| Compound | Symmetry | Case | Theory | Remark | Result | measured |
|---|---|---|---|---|---|---|
| Y$_{2}$MgPo$_{4}$ | Pnma | - | HSE06 | - | theoretical electronic band gap 1.6 eV | - |
| Mg$_{8}$InTe$_{6}$Se$_{3}$ | P1 | - | HSEsol | - | formation energy -1.0 eV/atom | - |
| Hf$_{4}$V$_{2}$O$_{13}$ | C2/c | - | r2SCAN | - | density 7.98 g/cm³; energy relative to competing phases 61 meV per atom; atomization energy per atom 7.05 eV/atom | - |
| CaCu4Au3O12 | Im-3 | (110) surface | r2SCAN | - | surface formation energy 1.0 J/m^2 | - |
| BaCu$_{6}$Al$_{5}$ | I$\bar{4}$2d | - | r2SCAN | - | surface energy γ of the lowest-energy face in its most stable termination 0.66 J/m^2; work function Φ for the most stable facet and termination 2.74 eV | - |
| ZnGa2SiAs4 | I-42m | - | r2SCAN | - | bulk modulus 75 GPa | - |
| ScRhGe | P$\bar{6}$2m | - | r2SCAN | - | density 7.44 g/cm³; energy relative to competing phases -64 meV per atom; atomization energy per atom 5.50 eV/atom; density of states at the Fermi level 0.33 per eV per atom | - |
| polar Dion–Jacobson phase CsNdNb$_{2}$O$_{7}$ | - | ion: O, by: vacancy, directions: 1 | a learned potential (on structures that it relaxed and DFT didn't) | - | O vacancy migration barrier along the lowest-energy path (machine-learning potential) 1.04 eV | - |
| ScGe5 | Cmcm | (001) surface | r2SCAN | - | electron work function 4.4 eV | - |
| Ga$_{26}$BiAs$_{27}$ | F$\bar{4}$3m | - | r2SCANh | - | formation energy -0.4 eV/atom | - |
| RbInW2O8 | C2/c | - | r2SCAN | - | formation energy -2.3 eV/atom | - |
| Na$_{2}$NiSnO$_{4}$ | P2/c | start: r²SCAN | spin-polarised G₀W₀@r2SCAN | - | G0W0 quasiparticle energy of the lowest unoccupied d level measured from E$_{C}$ (r2SCAN start) 1.57 eV | - |
| SrSi$_{2}$ (strontium disilicide) | P6/mmm | - | r2SCAN | - | density 3.50 g/cm³; atomization energy per atom 4.07 eV/atom; density of states at the Fermi level 0.578 per eV per atom | SrSi2 (cubic, P4332): density 3.35 g/cm³ |
| Cs$_{2}$Hf$_{2}$O$_{5}$ | C2/m | - | r2SCAN+rVV10 | - | magnetic moment per atom 0.0 μB/atom | - |
| kyawthuite (bismuth antimonate) | - | - | a calculation of effective masses (r2SCAN on HSE06's structure, without spin-orbit coupling) | - | DOS effective mass of electrons m$_{de}$ 1.46 mₑ; hole DOS mass 3.88 mₑ; average hole effective mass 2.17 mₑ; smallest vertical gap to the next band up among states near the conduction band edge 0.60 eV; effective electron mass m$_{n}$* in the direction of lowest mass 0.45 mₑ; m*$_{e}$ along the heaviest axis 3.39 mₑ | - |
| Sc$_{3}$Hf$_{7}$C$_{9}$ | R$\bar{3}$m | - | r2SCAN | - | modulus of rigidity 151 GPa; Young's modulus 362 GPa | - |
| Mn$_{3}$N | P6$_{3}$22 | (11$\bar{2}$1) slab | RPBE | - | energy of nitrogen adsorption with the revised Perdew–Burke–Ernzerhof (RPBE) functional -1.41 eV | - |
| MgCu$_{2}$SiTe$_{4}$ | Pmn2$_{1}$, orthorhombic | - | r2SCAN+rVV10 | - | formation energy -0.3 eV/atom | - |
| Ba$_{2}$Bi$_{2}$O$_{5}$ | Pbam | - | r2SCAN | - | bulk modulus 71 GPa | - |
| Hf$_{2}$AlN MAX phase | P6$_{3}$/mmc | compare: mixture | LDA | - | LDA equilibrium volume 15.05 Å^3/atom; LDA-calculated formation enthalpy ΔH$_{f}$ at 0 K -1.279 eV/atom | - |
| Ba$_{4}$SrAs$_{4}$ | Cmce | (0 0 1) slab | r2SCAN | on (001), with the saddle 0.01 eV below the gas | NH$_{3}$ dissociation barrier starting from the gas-phase molecule at the r2SCAN level 0.00 eV | - |
| CoNi2Zn | P4/mmm | elements: metals | r2SCAN | - | minimum site-exchange energy of two unlike atoms 0.28 eV | - |
| Be2TeSe | Pna21 | - | HSE06+D3 | - | magnetic moment per atom 0.0 μB/atom | - |
| Sr$_{7}$Mg$_{5}$Si$_{8}$O$_{28}$ | P1 | - | r2SCAN | - | theoretical electronic band gap 5.0 eV | - |